Calculated properties

At the r²SCAN level, an O atom (bonded to 2 In and 1 Ga; 3.78 Å from the defect) at an O vacancy (charge +2; the missing O was bonded to 1 In, 1 Ga and 1 Zn; nearest metals In at 1.8 Å, Zn at 2.1 Å, Ga at 2.5 Å, Zn at 2.8 Å and Zn at 3.1 Å) in low-density a-InGaZnO4 model with ρ = 5.24 g·cm⁻³ (remark: not checked against measurements; a learned potential made the glass; includes a lasting rearrangement of the glass; without the cell's charged background, about 0.2 eV higher per unit of positive charge; with the core hole its sign may differ) shows an initial-state O 1s core-level shift (CLS) from the mean O binding energy in the defect-free film of 0.20 eV and an O 1s binding energy shift in the initial-state approximation, relative to the same atom without the defect of -0.26 eV.